Calculated properties

Crystal & Symmetry & Functional & Result \\
\hline
Mn3Rh3Si2B & P-62m & r²SCAN & energy of formation -0.6 eV/atom \\
Fe7Al27N34 & C222, no. 21 & r²SCAN & gain of a non-collinear order over the lowest collinear one 47.5 meV per magnetic atom; gain of a non-collinear order with the crystal held 64.0 meV per magnetic atom; gain of a non-coplanar order over the lowest flat or collinear one 0.0 meV per magnetic atom; gain of the lowest order found, collinear or not, over the try's own 47.5 meV per magnetic atom; angle between the nearest spins that lie on no one line 116 °; net moment per magnetic atom with spins free to turn 0.23 μB \\
Nb6VGe & Pm-3, no. 200 & r²SCAN & net moment 0.1 μB/atom \\
Y2Pt3Si & P-1, no. 2 & r²SCAN & volume 19 Å³/atom \\